Calculations on NaVSi2O6 pyroxene with r2SCAN+U yield an E_AFM − E_FM at the same geometry of -9.6 meV per magnetic atom, a change in ferromagnetic stabilization energy per 1% increase in volume of 2.19 meV per magnetic atom, a ratio of local moment magnitudes in the ferromagnetic state to those in the antiferromagnetic state of 1.01, a volume change on going from antiparallel to parallel spin order of 0.26 %, an absolute value of the change in E(↑↓) − E(↑↑) for a volume expansion of 1% of 2.19 meV per magnetic atom and a magnitude of the volume change needed to make the two magnetic orders degenerate of 3.2 %.